Calculated properties

- β-Ga2O3 (space group C2/m), Li on Ga's site next to interstitial H, charge +1, spin 1, on the Ga site with 4 O at a mean 1.84 Å, about Cs symmetry: DD-PBE0 on HSE06 geometries summed spin population Σρ(Ga) -0.04 electrons, summed spin population Σρ(H) 0.00 electrons, summed spin population Σρ(Li) -0.01 electrons, summed spin population Σρ(O) 2.05 electrons
- gas-phase silylation reaction TaI5 + SiHCl3 → Ta(SiCl3)I4 + HI: transition-state theory with Eckart tunneling on ωB97M-V//ωB97X-D3(BJ) (remark: not checked against measurements) log₁₀ reaction probability per collision (100 °C, high-pressure limit) -22.5, log₁₀ reaction probability per collision (200 °C, high-pressure limit) -19.2, log₁₀ reaction probability per collision (300 °C, high-pressure limit) -17.0, log₁₀ reaction probability per collision (400 °C, high-pressure limit) -15.4
- amorphous indium gallium zinc oxide with an atomic ratio of In:Ga:Zn = 1:4:1, Zn atom (bonded to 5 O; 3.70 Å from the defect) at interstitial H (charge -1; as a hydroxyl; nearest metals Ga at 2.5 Å, Ga at 2.6 Å, In at 2.8 Å, Ga at 2.8 Å and Ga at 3.6 Å): r2SCAN (remark: not checked against measurements; a learned potential made the glass; metals trap two of the electrons, and in HSE06 such forms are almost never as stable as charge +1; without the cell's charged background, about 0.2 eV higher per unit of positive charge; with the core hole its sign may differ) Zn 1s XPS binding energy shift (initial-state approximation) referenced to the mean of all Zn sites in the defect-free film -0.23 eV, initial-state chemical shift of the Zn 1s XPS binding energy from the same atom's defect-free value -0.18 eV
- fluorinated bixbyite Y2O3(111), with 3.1 F per nm², ligand transfer F* + SiCl2(CH3)2 → Cl* + SiFCl(CH3)2, which hands Cl to a top Y atom (originally bonded to 3 O and 3 F), 1.94 nm² cell: RPBE//r²SCAN+rVV10 (remark: not checked against measurements; the reagent may bind far more strongly at the surface's O) adsorption energy of the reactant in the initial state, negative when bound 0.04 eV